Computed values

| Compound | Symmetry | Case | Theory | Remark | Defect formation enthalpy ΔH_f [eV] |
|---|---|---|---|---|---|
| tetragonal ordered Ge0.5Si2.5N4 | I-4 | neutral germanium-on-silicon antisite defect (site 2 of 2), 28-atom cell, chemical potentials of the pure elements | PBE | - | 2.46 |
| trigonal GeSi3C3Sn | P3m1 | neutral silicon-on-tin antisite defect, 32-atom cell, chemical potentials of the pure elements | r²SCAN | - | -1.98 |
| SnGe | R-3m | neutral Ge vacancy, 28-atom cell, Sn-rich | SCAN | doubtful: it includes the strain energy of another functional's geometry | 2.26 |
| rhombohedral CrAuO2 | R-3m | neutral chromium-on-gold antisite defect, 28-atom cell, chemical potentials of the pure elements | r²SCAN | doubtful: it includes the strain energy of another functional's geometry | -1.32 |
| hexagonal CuBi | P63/mmc | neutral copper-on-bismuth antisite defect, 32-atom supercell, Bi-rich conditions | r²SCAN | doubtful | 0.54 |
| InGaAsSb | Pm | neutral Sb vacancy (next to 1 Ga and 3 In), 32-atom cell, from the pure elements | PBE | doubtful | 1.35 |
| tetragonal InLiTe2 | P4/mmm | neutral tellurium vacancy (next to 4 In and 2 Li), 32-atom cell, chemical potentials of the pure elements | PBE | doubtful: it includes the strain energy of another functional's geometry | 0.69 |
| monoclinic HfSi7C8 | Pm | neutral silicon-on-carbon antisite defect (site 2 of 8), 32-atom cell, chemical potentials of the pure elements | r2SCAN+rVV10 | doubtful: it includes the strain energy of another functional's geometry | 4.27 |
| cubic AlSb | F-43m | neutral antimony vacancy, 32-atom supercell, Sb-rich conditions | PBEsol | - | 3.63 |
| In3Ga4AlP8 | Pm | neutral P vacancy (site 8 of 8), 32-atom cell, from the pure elements | PET-MAD-S 1.6 (machine-learned potential) | - | 3.05 |
| cubic Ga7Pd3 | Im-3m | neutral gallium vacancy (4-fold site), 40-atom supercell, Ga-rich conditions | PBEsol | doubtful | 1.68 |
| hexagonal MoTiS2Se2 | P-6m2 | neutral oxygen interstitial, 24-atom cell, chemical potentials of the pure elements | PBE+D3(BJ) | - | -1.66 |